DFT results

1. SiO2(101) (α-cristobalite, OSiMe3: 2.4 nm⁻², OH: 2.4 nm⁻²), C atom (in C6H10; bonded to 3 H and C; one of 2 alike) of reacted 3-hexyne (turned into C7H13 (with CH3 from the slab, on Si)), at a coverage of 0.61/nm²: r2SCAN on r2SCAN+rVV10 geometries (remark: one of several forms of this termination; other products may be lower) ground-state partial charge on C from Bader analysis 0.00 e, net Bader charge of the core-ionized carbon atom, core-hole charge included -1.10 e, increase in the adsorbate's Bader electron population with the core hole (an overestimate of the charge transfer) 0.16, peak-to-peak variation of the initial-state carbon 1s shift among like atoms 0.19 eV